Calculated properties

[DFT-PBE] 2H-Si₀.₅Ge₀.₅: Debye temperature from elastic constants = 448.5 K
[DFT-PBEsol] Sr2AlNbO6 in P4/mmm: Debye temperature from elastic constants = 660.7 K
[PET-OMAD-S (machine-learned potential)] CSi₂N₄ in P2₁/m: Debye temperature from elastic constants = 986.7 K
[DFT-PBEsol] Mg2SnSiO6 in Cm: Debye temperature from elastic constants = 484.0 K
[rev-vdW-DF2] RuAsP in Pmn2₁: Debye temperature from elastic constants = 536.6 K
[DFT-PBEsol] MgCdHgTe₃ in P3m1: Debye temperature from elastic constants = 154.8 K
[DFT (r2SCAN)] In₅GaN₆ in P31m: Debye temperature from elastic constants = 414.2 K
[DFT-PBEsol] Sc2In2AlN5 in Cm: Debye temperature from elastic constants = 650.4 K